DFT results

According to r²SCAN, a (100)-oriented surface of irarsite (IrAsS) in P2₁3 (remark: on (100), nearest to As and Ir) has a r2SCAN activation energy for H₂ dissociation from the gas phase of 0.15 eV, a r²SCAN barrier height ΔE‡ for dissociating adsorbed H₂ of 0.92 eV and a r2SCAN saddle-point energy for H₂ dissociation of 0.15 eV. At the r²SCAN level, the (10-116) surface of SrLa2Y5NiBi6S2 in R3m (remark: on the Ni side of (1 0 −1 16), with the saddle 0.61 eV below the gas) shows a r2SCAN activation energy for H₂ dissociation from the gas phase of 0 eV.